First-principles data

According to r2SCAN, Al3 Fe2 La5 (#63) has a formation energy of -0.2 eV atom⁻¹.

At the r2SCAN level, Ag4 Cu1 Se8 Sn3 (#12) shows a 4d orbital population per Ag atom (occupied states) of 9.8, a silver 4d band centre (filled states only, Fermi level at zero) of -4.01 eV, a 3d orbital population per Cu atom (occupied states) of 9.6, a copper 3d band centre (filled states only, Fermi level at zero) of -2.68 eV, a 5s orbital population per Sn atom (occupied states) of 1.6 and a tin 5s band centre (filled states only, Fermi level at zero) of -6.85 eV.

According to r²SCAN+rVV10, Au2 P1 Rb4 Sb1 (#38) has an energy above the convex hull of 4 meV/atom, a cohesive energy (E_coh) of 2.72 eV atom⁻¹, a ρ_calc of 5.48 g cm⁻³ and a formation energy E_f calculated with spin–orbit coupling (SOC) of -0.558 eV atom⁻¹.

According to r2SCAN, Au1 Ge1 Pd14 (#38) has a Drude plasma frequency of 3.34 eV, a vF,rms of 2.34 ×10⁵ m/s, a product of resistivity and mean free path of 12.4 ×10⁻¹⁶ Ω m², an ωp,min of 2.69 eV, a largest principal value of ωp of 3.68 eV and a ρλ along the most favorable axis of 10.4 ×10⁻¹⁶ Ω m².

At the r2SCAN level, Ir2 Ta1 W1 (#47) shows a N(EF) of 0.60 per eV per atom.

According to r²SCAN+rVV10, C16H8Cl2N6NiO4 (#2) has an effective electron mass at 3° to the a direction of 2.2 mₑ and an electron effective mass m* along a direction tilted 3° from the reciprocal axis b* of 12 mₑ.

At the r²SCAN+rVV10 level, GdHBrF (R-3m) shows a Weiss temperature of -14 K.

At the r²SCAN+rVV10 level, Pd1 S4 Sn1 (#10) shows a C46 of -5.3 GPa.

At the r2SCAN level, Mg3 Sc1 Y4 (#123) shows a K0 of 43 GPa.

At the r²SCAN+rVV10 level, C16H8O9Sn3 (#2) shows an atomic volume of 11 Å³ per atom.

According to r2SCAN, Ca1 Co4 Ge2 Sn4 (#121) has a K0 of 115 GPa.

At the r2SCAN level, Fe1 N3 Ra1 (#63) shows a mean Bader effective charge QB of Ra of 1.54 e, a mean Bader effective charge QB of Fe of 1.26 e and a mean Bader effective charge QB of N of -0.94 e.

At the HSE06 level, Cl8 Fe1 Ga2 (#15) shows a largest magnitude of the magnetisation integrated over one Fe-centred atomic sphere of 3.63 μ_B.

According to r2SCAN, S1 Si1 Ti1 (#129) has a mean Bader effective charge QB of Ti of 1.57 e, a mean Bader effective charge QB of Si of -0.49 e and a mean Bader effective charge QB of S of -1.08 e.

According to r2SCAN, Cu1 Ni4 S8 (#216) has a shortest Cu–S bond length of 2.24 Å and a shortest Ni–S bond length of 2.24 Å.

According to r2SCAN, Bi4 Ca2 Rh3 (#69) has a 4d orbital population per Rh atom (occupied states) of 8.5, a rhodium 4d band centre (filled states only, Fermi level at zero) of -2.41 eV, a 6s orbital population per Bi atom (occupied states) of 1.8, a bismuth 6s band centre (filled states only, Fermi level at zero) of -11.27 eV, a 6p orbital population per Bi atom (occupied states) of 3.5 and a bismuth 6p band centre (filled states only, Fermi level at zero) of -3.20 eV.

At the r2SCAN level, Ag2 Mg6 Y1 (#123) shows an interband ε2 at 0.5 eV of 83, an interband ε2 at 0.75 eV of 34, an interband ε2 at 1 eV of 24, an interband ε2 at 1.25 eV of 30, an interband ε2 at 1.5 eV of 30 and an interband ε2 at 2 eV of 19.

According to r²SCAN+rVV10, Hf3TiSe8 (R-3m) has an effective mass of holes in the a–b plane of 0.20 mₑ and a mh* (∥ c) of 3.5 mₑ.

At the r2SCAN level, Au1 Nb3 Sn1 (#11) shows an interband ε2 at 3 eV of 20 and an interband ε2 at 5 eV of 12.

According to r²SCAN+U+rVV10, Br6 K1 Pb1 V1 (#163) has a DOS-weighted average of E − E_VBM over occupied V 3d states of -1.86 eV, a 4p orbital population per Br atom (occupied states) of 5.5 and a DOS-weighted average of E − E_VBM over occupied Br 4p states of -1.97 eV.

According to r2SCAN, Cu2 La4 Sn5 (#12) has an unscreened plasma energy of the conduction electrons of 1.94 eV, an unscreened plasma energy (minimum over polarisation directions) of 1.09 eV, a lowest plasmon frequency of 12.63 eV, a solar absorptance αs (opaque) of 46 %, a T_vis of a 10 nm film of 24 % and a hyperbolic bandwidth of 0.00 eV.

At the r2SCAN level, Al1 Ca1 Pt2 (#59) shows a real part of the relative permittivity at 633 nm of -5.7 and an optical dielectric constant (imaginary part, 633 nm) of 14.

According to r2SCAN, Ti2Rh2Sn (P4/mbm) has a K0 of 171 GPa.

At the r²SCAN+U level, Cr2 Fe1 Ir1 O8 (#65) shows a DOS at EF with SOC of 0.37 per eV per atom.